Calculated properties

formula & symmetry & case & functional & remark & result \\
\hline
Ir–ring bond cleavage in adsorbed Ir(cyclo[CH₂CHCHCHCHCH]) on Ir(100), giving Ir* and cyclo[CH₂CHCHCHCHCH]* & - & - & RPBE//rev-vdW-DF2 & an earlier saddle may be higher & activation energy from the adsorbed reactant 1.45 eV \\
second intermediate in the aqueous cleavage of the Si-N bond of Si(OSiH3)(NH2)2-NHSiH3 (a cluster model of silicon oxynitride) by two HF & - & 3 further explicit waters, etchant at 1 mol/L, its parts already together, associative path; at this point: adduct & B3LYP-D4/C-PCM & - & r(Si–N_leaving) 1.712 Å; silicon–fluorine distance in the new bond 1.716 Å; angle between the newly bound group and the leaving group at the reaction center 91 degrees \\
gas-phase ion-pair formation e⁻ + Co(CO)(NO)(PMe3) → Co(NO)(PMe3)⁻ + CO⁺ + e⁻ & - & - & r2SCAN-D4//ωB97X-D3(BJ) & not checked against measurements; a structure keeps a stray imaginary mode & thermochemical threshold at 0 K 15.49 eV \\
Al(N(CH3)2)3 adsorbed on Al/Cu-terminated η2-CuAl(001) (axes b < c < a) & - & - & r2SCAN+rVV10//rev-vdW-DF2 & the same calculation in rev-vdW-DF2 missed its lab check on binding energies & harmonic Gibbs free energy of adsorption at 10 Pa and 200 °C -1.79 eV; harmonic Gibbs free energy of adsorption at 10 Pa and 300 °C -1.48 eV; harmonic Gibbs free energy of adsorption at 10 Pa and 400 °C -1.18 eV \\
α-alumina & - & Hf replacing Al adjacent to a vacancy on the Al sublattice, charge -3, spin 1/2, about C1 symmetry, nucleus: Al with 6 O at 1.85 to 2.01 Å, 3.62 Å from the atom with the most spin & HSE06 & - & aluminum-27 nuclear quadrupole coupling eQV_zz/h -5.81 MHz; asymmetry parameter η 0.43; ∫(ρ↑ − ρ↓) dV over the atom's Voronoi cell 0.006 electrons; net s-electron spin within the atom's projector augmented-wave sphere 0.003 electrons; integrated p spin density inside the atomic PAW sphere 0.003 electrons; atomic d spin population ρ_d (PAW sphere) 0.001 electrons \\
OH⁻ cleavage of the Si–H bond of SiH(NH₂)₂–H in water, a hydrogen-rich nitride or polysilazane cluster model & - & 3 additional explicit water molecules, 1 M etchant, associative mechanism & LC-ωPBE-D3(BJ)/SMD//B3LYP-D4 & this method missed its lab check & G_rel of the reactant complex (RC) at 25 °C, with the infinitely separated reactants set to zero 34.6 kJ mol⁻¹; Gibbs free energy of the first transition state (Si-O bond formation and H transfer) relative to the separated reactants at 25 °C 62.2 kJ mol⁻¹; G(first intermediate, adduct) − G(separated reactants) at 25 °C 30.2 kJ mol⁻¹; free energy of the second transition state (Si–H bond breaking) relative to the isolated reactants at 25 °C 59.2 kJ mol⁻¹; Gibbs energy of the 2nd intermediate with respect to the infinitely separated reactants at 25 °C (bond ruptured, new group attached to the centre) 17.4 kJ mol⁻¹; relative Gibbs energy of the third transition state (hydrogen transfer, 25 °C, separated reactants = 0) 28.8 kJ mol⁻¹ \\
low-cristobalite SiO₂(101) carrying 4.9 single silanol (≡Si–OH) sites per nm² & - & etch step (*CH2)Si(CH3)3 + HF(g) → *CH3 + SiF(CH3)3(g) (HF breaking the last Si-C back bond), 1.63 nm² supercell & transition-state theory on RPBE//r2SCAN+rVV10 & r2SCAN+rVV10 missed its lab check on barriers & log10 of the rate of passage through the TS in s⁻¹ per free site from the gas-phase reactant at 1 Torr and 25 °C -18.6; log10 of the rate of passage through the TS in s⁻¹ per free site from the gas-phase reactant at 1 Torr and 250 °C -9.8; log10 of the rate of passage through the TS in s⁻¹ per free site from the gas-phase reactant at 1 Torr and 600 °C -5.0; decadic logarithm of the barrier-crossing rate constant in s⁻¹ from the adsorbed state at 25 °C -14.6; decadic logarithm of the barrier-crossing rate constant in s⁻¹ from the adsorbed state at 250 °C -2.9; decadic logarithm of the barrier-crossing rate constant in s⁻¹ from the adsorbed state at 600 °C 3.2 \\
V_O with added H near the a-ZrO₂/a-Al₂O₃ interface & - & 0.6 Å deep in a-ZrO₂, measured from interface 1 & HISS & one site in one model; a lower structure may be missing; the passivant doesn't stay bonded at the defect; includes a wider rearrangement of the stack; its depth differs with its charge; not checked against measurements & H binding energy at fixed charge state q = +2 (free-atom reference, positive = bound) 1.22 eV \\
Mo₂C (dimolybdenum carbide) & Pbcn & S interstitial defect, a further low-energy position, kick-out configuration with S in place of C and host C off its regular sites, S neighboring 6 Mo and lying 0.06 Å off the closest ideal C site & r2SCAN & rough, from a coarse k-mesh & relaxation volume 15.3 Å3 \\
the aqueous cleavage of the Si-N bond of SiF3-N(SiH3)2 (a cluster model of silicon nitride) by OH⁻ & - & 6 further explicit waters, etchant at 1 mol/L, an alternative to the lowest path found, associative path & LC-ωPBE-D3(BJ)/SMD//B3LYP-D4 & this method missed its lab check; rough, as a constrained structure stands in for a saddle; ωB97M-V's Si-N barriers are far below those from measured etch rates & largest free energy barrier at 25 °C measured from the reactants or any preceding minimum 72.9 kJ mol⁻¹ \\
MFM capacitor of tetragonal (P4mm) KNbO₃ (001) with its VN(001) top and bottom electrodes shorted & - & 16 cation planes thick, ending in NbO2 below and KO above, rock-salt VN strained to fit the film, started as one domain, polarized away from the top interface & r2SCAN+rVV10 & not checked against measurements; sensitive to the k-mesh; carriers spilled into the film in r2SCAN+rVV10, so barriers and fields reflect a pinned band edge, not the interface & electric displacement field at the center of the film 37.2 μC/cm² \\
otherwise Cl-passivated Si(001)-2×1 surface & - & reaction InCl3(g) → InCl2* + Cl* (dissociative adsorption) at the two atoms of one dimer (bare Si and bare Si), surface cell area 2.36 nm² & HSE06-D3(BJ)//r2SCAN+rVV10 & not checked against measurements & E(product) − E(separated reactants) -3.07 eV \\
adsorbed Mo monomer on I-modified Co(0001) (¼ ML I) & - & - & r2SCAN+rVV10 & this method missed its lab check on metal adatoms; the adatom is metastable, as it's lower once it enters or rearranges the surface; functionals disagree on its spin; the added element's arrangement is assumed & adsorption energy relative to the free atom (negative = bound) -3.718 eV \\
rutile tin dioxide & - & Nb replacing Sn adjacent to Zn replacing Sn, charge +1, spin 1, about C1 symmetry, nucleus: O with 2 Sn at 2.20 to 2.21 Å and 1 Zn at 2.22 Å, 2.88 Å from the atom with the most spin & PBEsol on HSE06 geometries & not a gapped ground state in this method & Fermi contact hyperfine coupling a_iso of ¹⁷O -10.3 MHz; axial component of the ¹⁷O hyperfine tensor, (A∥ − A_iso)/2 -37.0 MHz; ¹⁷O nuclear quadrupole coupling e²Qq/h -4.36 MHz; ∫(ρ↑ − ρ↓) dV over the atom's Voronoi cell 0.562 electrons \\
GaN (gallium nitride) & - & As replacing N adjacent to a native N interstitial, total spin moment of 0 μB in the +3 charge state and 1 μB in the +2 charge state & HISS & it has rearranged away from the named sites; one charge is never the lowest (negative U); such values missed their lab check & vertical electron photoionization energy of the defect in charge state +2 4.04 eV \\
6L WS₂ (AbA/BcB/CaC/AbA/BcB/AbA) & - & anion positions in capital letters, lowest atomic plane first & LDA & not checked against measurements & E_v vs. top-surface vacuum level -5.257 eV; conduction band edge with respect to the vacuum level above the slab -4.424 eV \\